Calculated properties

Within transition-state theory on r2SCAN+rVV10, an adsorbed Ti monomer on Ru(0001) stretched biaxially by 3% (remark: not checked against measurements) is found to have a rate per path of hopping in the easiest direction (25 °C) of 1e+06 s⁻¹, a rate per path of hopping in the easiest direction (100 °C) of 2.3e+07 s⁻¹, a rate per path of hopping in the easiest direction (250 °C) of 7.8e+08 s⁻¹ and a rate per path of hopping in the easiest direction (400 °C) of 5.6e+09 s⁻¹.
Within transition-state theory on r2SCAN+rVV10, an isolated Si adatom on Ag(100) (remark: this method missed its lab check on barriers) is found to have a rate per path of hopping in the easiest direction (25 °C) of 0.0017 s⁻¹, a rate per path of hopping in the easiest direction (100 °C) of 2.2 s⁻¹, a rate per path of hopping in the easiest direction (250 °C) of 7900 s⁻¹ and a rate per path of hopping in the easiest direction (400 °C) of 740000 s⁻¹.
Within transition-state theory on r2SCAN+rVV10, an isolated Co adatom on Au(100) (remark: this method missed its lab check on barriers) is found to have a rate per path of hopping in the easiest direction (25 °C) of 0.00017 s⁻¹, a rate per path of hopping in the easiest direction (100 °C) of 0.34 s⁻¹, a rate per path of hopping in the easiest direction (250 °C) of 2000 s⁻¹ and a rate per path of hopping in the easiest direction (400 °C) of 240000 s⁻¹.
an isolated N adatom on Ir(110) was studied in transition-state theory on RPBE with PBEsol's prefactor (remark: the same calculation in r2SCAN+rVV10 missed its lab check on barriers), where its rate per path of hopping in the easiest direction (25 °C) equals 0.00089 s⁻¹, its rate per path of hopping in the easiest direction (100 °C) equals 1.7 s⁻¹, its rate per path of hopping in the easiest direction (250 °C) equals 9000 s⁻¹ and its rate per path of hopping in the easiest direction (400 °C) equals 1.1e+06 s⁻¹.
an isolated Ir adatom on Mo(100) was studied in transition-state theory on PBEsol (remark: the same calculation in r2SCAN+rVV10 missed its lab check on barriers), where its rate per path of hopping in the easiest direction (25 °C) equals 1.8e-12 s⁻¹, its rate per path of hopping in the easiest direction (100 °C) equals 1.2e-07 s⁻¹, its rate per path of hopping in the easiest direction (250 °C) equals 0.039 s⁻¹ and its rate per path of hopping in the easiest direction (400 °C) equals 44 s⁻¹.